DFT results

Sc2In4O9 in P-3c1, No. 165 | DFT-PBEsol | average volume per atom 12.4 Å3/atom